[optPBE-vdW] monoclinic IrGe (No. 12): calculated bandgap = 0.00 eV [expt.: IrGe (phase not stated): band gap = 0 eV (a metal, no gap)]
[PBEsol] Cu3Mo13 (Amm2), +1.5% shear strain between [100] and [001]: calculated bandgap = 0.00 eV